When LiTl₂AlF₆ [Fm3̄m] is calculated with mBJ, the hole mass (harmonic mean over directions) is 2.622 m_e. We ran PBEsol on Be2PbZnTe4 [P3m1] (remark: doubtful: the gap is so narrow that the bands may be inverted) and found that its hole mass (harmonic mean over directions) is 0.397 m_e.